Computed values

## Ni(tmeda)Cl₂* + Al(C₂H₅)₂* -> Ni(tmeda)Cl* + Al(C₂H₅)₂Cl* on the Al-terminated (100) surface of NiAl, tmeda: tetramethylethylenediamine
rev-vdW-DF2 results
remark: further bonds break past the saddle
Ni-Cl bond length in the transition state (breaking bond): 3.90 Å
d(Cl–Al) at the transition state for the incipient bond: 3.13 Å
imaginary frequency of the transition state (magnitude, rigid slab): 45 cm-1
net charge on the adsorbate at the saddle point (Bader partitioning): -3.22 e
change in forward activation energy on including zero-point energy: 0.00 eV